Computed values

crystal & space group & system & theory & surface formation energy [J m-2] \\
\hline
K2CuBr3 & Pnma & (011) surface & r2SCAN & 0.19 \\